Calculated properties

Crystal, Symmetry, System, Theory, Remark, Result
hafnium zirconate, Pc, "O vacancy defect complexed with a substitutional Ga impurity at the Hf site, at an O site coordinated by 2 Hf and 1 Zr (mean distance 2.11 Å), magnetic moment 1 μB in charge state 0 and 0 μB in charge state -1", HISS, one charge is never the lowest (negative U), mass-weighted displacement ΔQ between charge states 0 and -1 7.11 amu^½ Å; ΔR_max between charge states 0 and -1 0.80 Å
wurtzite GaN, P63mc, "As on N's site next to F on N's site, net spin 0 μB at charge +2 and 1 μB at charge +1, in a metastable form at charge +2", HSE06, one charge is never the lowest (negative U), mass-weighted displacement ΔQ between charge states +2 and +1 4.42 amu^½ Å; ΔR_max between charge states +2 and +1 0.59 Å